First-principles data

crystal; case; functional; shortest nonbonded distance from adsorbate C to surface Se [Å]; largest change in C-O bond length on adsorption [Å]
CO on a suspended single layer of WSe₂; molecular adsorption, coverage 0.66 nm⁻²; r2SCAN+rVV10; 3.60; 0.001